Simulation summary

r²SCAN+rVV10 with HSE06 band edges run on MgInAlTe4 (space group I-4), missing Mg atom (VMg), in the growth environment that most promotes this defect (remark: further charges may be stable) finished: charge-state +4 formation energy (EF at the VB maximum) = 1.89 eV, charge-state +3 formation energy (EF at the VB maximum) = 1.44 eV, charge-state +1 formation energy (EF at the VB maximum) = 1.13 eV, charge-state 0 formation energy (EF at the VB maximum) = 1.51 eV, charge-state -1 formation energy (EF at the VB maximum) = 2.03 eV, charge-state -2 formation energy (EF at the VB maximum) = 3.12 eV
DD-RSH-CAM run on Sr2MgTeO6 (space group C2/m), missing O atom (VO), crystallographic position 8j, x/a = 0.02, y/b = 0.26, z/c = 0.28 (remark: further charges may be stable) finished: (2+/1+) defect level above the top of the valence band = 3.30 eV, (2+/1+) defect level below the bottom of the conduction band = 3.08 eV, (1+/0) defect level above the top of the valence band = 3.42 eV, (1+/0) defect level below the bottom of the conduction band = 2.97 eV
DD-RSH-CAM run on polar orthorhombic zirconium(IV) oxide, Gd replacing Zr (GdZr) (remark: 4f levels left out) finished: (1+/1−) defect level above the top of the valence band = 1.50 eV, (1+/1−) defect level below the bottom of the conduction band = 4.95 eV
DFT-r2SCAN run on Ga0.867As0.133P (space group F-43m), random substitutional alloy (remark: The cell didn't keep the structure that is given, since it was strained by 5%, so its values are those of a distorted form) finished: avg. interatomic distance for bonded Ga–P pairs = 2.37 angstrom, avg. interatomic distance for bonded As–P pairs = 2.50 angstrom